Computed values

Compound, Symmetry, System, Theory, Averaged surface energy E_surf [J/m^2], Isotropic part of the mean tensile surface stress [N/m]
(0001) Sc3ZnAl3Ge2 surface, #189, "terminated by Al3Ge2 over Sc3Zn and, on the other side, terminated by Sc3Zn over Al3Ge2", DFT-r2SCAN, 1.65, 2.6